Calculated properties

According to r2SCAN meta-GGA, WReO₆ (P4/mmm) (remark: doubtful: it includes the strain energy of another functional's geometry) has a relative energy E_rel (reference: P4/mbm ordering) of 3.590 meV per atom.